DFT results

Within DD-r2SCANH with spin-orbit coupling, orthorhombic Cs2Pd3S4 (cesium palladium sulfide) [Fmmm, No. 69] is found to have an excess of the smallest direct bandgap over the fundamental bandgap at the DD-r2SCANH level of 0.12 eV.
Within r²SCAN, tetragonal Mn3Co4Ge (manganese cobalt germanide) [I4/mmm, No. 139] (remark: the magnetic order is undecided) is found to have a total magnetic moment per atom of 1.03 μ_B/atom.
Within PBEsol, Sr2NiSi [R3m] is found to have a total magnetic moment per atom of 0.00 μ_B/atom.
Within r²SCAN, tetragonal CuIn3Sb2Se2 [P-4m2, No. 115] is found to have a total magnetic moment per atom of 0.00 μ_B/atom.
Within r²SCAN, monoclinic Ba2Ag3InSn4 intermetallic [C2, No. 5] is found to have an average volume per atom of 28.0 Å³ per atom.
orthorhombic WAlSi (tungsten aluminum silicide) [Fdd2, No. 43] was studied in r²SCAN, where its ΔHf equals -0.23 eV per atom.
rhombohedral ScInTe3 (scandium indium telluride) [R3m, No. 160] (temperature: 300) was studied in Boltzmann equation in r2SCAN+rVV10, where its mean phonon thermal conductivity κph at 300 K calculated using r2SCAN with van der Waals corrections equals 4.18 W m-1 K-1, its minimum over directions of the lattice thermal conductivity κl at 300 K from r2SCAN Boltzmann transport equals 1.30 W m-1 K-1, its r2SCAN Boltzmann-transport lattice thermal conductivity anisotropy (highest/lowest direction) at 300 K equals 4.33, its mean phonon Γ/ω at 300 K (r2SCAN BTE) equals 1.20 % and its fraction of the phonon thermal conductivity carried by interband tunneling at 300 K (r2SCAN BTE) equals 1.00 %.
As measured, Ga2O3 (C2/m) has an electronic permittivity of 3.61. β-Ga2O3 was studied in r2SCAN0, where its ε∞ equals 3.42, its minimum optical phonon frequency at q = 0 equals 116 cm^-1 and its wavenumber of the highest vibrational mode at the Brillouin zone center with TO–LO splitting equals 828 cm^-1.
Within r²SCAN, monoclinic Ga2Se5 (gallium selenide) [C2/m, No. 12] is found to have an average volume per atom of 26.5 Å³ per atom.
Within r²SCAN, hexagonal CaAu2Zn3 intermetallic [P6/mmm, No. 191] is found to have a ΔHf of -0.48 eV per atom.
crednerite CuMnO2 was studied in Boltzmann equation in r2SCAN+U, where its κC/(κP + κC) at T = 300 K (r2SCAN+U phonon BTE) equals 0.56 % and its mean phonon Γ/ω at 300 K (r2SCAN+U BTE) equals 2.01 %.
NaTl-type LiGa was studied in r²SCAN, where its density equals 4.33 g/cm3, its energy above the convex hull of competing phases equals 11 meV atom⁻¹, its crystal binding energy relative to isolated atoms equals 2.58 eV per atom and its total DOS at the Fermi energy equals 0.08 per eV per atom.
Dy3TlS [Pnma] was studied in r2SCAN+rVV10, where its average volume per atom equals 25.5 Å³ per atom.
Within r2SCAN, for the best-conducting or the mean polarisation, ScCoGe [Pnma] (remark: above a zero of ε1 at 0.20 eV that is too damped to count) is found to have a lowest plasmon energy (best-conducting or mean polarization) of 17.09 eV.
Within r2SCAN+rVV10, hexagonal Sc4SbTe3 [P63/mmc, No. 194] is found to have a total magnetic moment per atom of 0.00 μ_B/atom.
Within AMSET without the carriers' screening of phonons (r2SCAN's bands fitted to HSE06's, with spin-orbit coupling), tetragonal Bi2OSe2 [P4/nmm, No. 129] is found to have a polar optical phonon (POP) fraction of intrinsic hole scattering at 600 K of 96 %, a best-to-worst-axis S²σ ratio at 600 K from AMSET, at the hole concentration that maximises the best-axis S²σ of 603.8, a p-type PF_max (AMSET, best axis, 600 K) of 24.3 μW/(cm K²), an AMSET-predicted p-type electrical conductivity at a carrier density of 10¹⁹ cm⁻³ and T = 600 K of 89 S/cm and a μh (p = 10¹⁹ cm⁻³, 600 K, AMSET) of 53 cm²/(V s).
Mg2Cu3Zn [R-3m] was studied in r²SCAN, where its r2SCAN resistivity of a square wire of width 8 nm at 300 K equals 13.5 μΩ-cm.
monoclinic B8O [Cm, No. 8] was studied in r²SCAN, where its ΔHf equals -0.57 eV per atom.
Ti4CN3 [R-3m] was studied in r²SCAN, where its shear modulus μ equals 205 GPa and its tensile modulus equals 498 GPa.
Within r²SCAN, Ag4TeSe5 [I4/m] is found to have a B0 of 68 GPa.
Within r²SCAN, orthorhombic Sr2CoO3 (strontium cobalt oxide) [Immm, No. 71] (remark: the magnetic order is undecided) is found to have a max. atomic moment of 1.41 μ_B, a magnetization of 0.00 T, an absolute value of the spin polarization at EF of 0.00 % and an energy of the lowest non-ferromagnetic order relative to the ferromagnetic state of -2 meV per magnetic atom.
tetragonal Nb5Se2 (niobium selenide) [I4/mmm, No. 139] was studied in vdW-DF3-opt2, where its ΔHf equals -0.45 eV per atom.
Within HSE06 with spin-orbit coupling, trigonal RbAgGeF6 [P312, No. 149] is found to have a minimum direct gap minus fundamental gap from HSE06 with spin-orbit coupling of 0.01 eV and an Eg(HSE06) − Eg(HSE06+SOC) of 0.12 eV.
trigonal Bi2Mg4O9 (bismuth magnesium oxide) [P-3c1, No. 165] was studied in r²SCAN, where its average volume per atom equals 11.5 Å³ per atom.